Calculated properties

SnPtGe [F-43m], on the lattice of SnCoGe by revTPSS => D(E) averaged from about 0.2 eV below to about 0.2 eV above E$_F$ 0.400 states/eV per atom, mean Fermi speed 6.549 10⁵ m/s
Re$_2$GaC [R3m, rhombohedral] by HSE06 => lowest optical phonon frequency at Γ (imaginary shown as negative) -140.2 cm-1
TaWTi$_2$Si$_4$ [Pmm2, orthorhombic] by PBEsol => D(E) averaged from about 0.2 eV below to about 0.2 eV above E$_F$ 0.460 states/eV per atom
AuAs [I4/mmm, tetragonal], lattice parameters set to AuSb values by WC => D(E) averaged from about 0.2 eV below to about 0.2 eV above E$_F$ 0.410 states/eV per atom, mean Fermi speed 8.553 10⁵ m/s